Within a mean-field microkinetic model on rev-vdW-DF2 (worse than guessing on published processes), thermal ALD of HfSi on Si-terminated HfSi(210) (axes b < c < a) from Hf(N(CH3)2)3Cp, then SiH3N(CH3)2 (doses: 10 Pa for 2 s then 100 Pa for 10 s, with 5 s purges) (remark: this model missed its lab check; the model has no sink for the precursor's carbon, so any that stays limits growth; no growth of HfSi, with solid Si3N4 favoured; that may be false, as this functional puts deposition too far uphill) is found to have a net per-cycle Hf growth at 100 °C of 0.00 atoms/nm², a net per-cycle Si growth at 100 °C of 0.00 atoms/nm², a net per-cycle Hf growth at 200 °C of 0.00 atoms/nm² and a net per-cycle Si growth at 200 °C of 0.00 atoms/nm².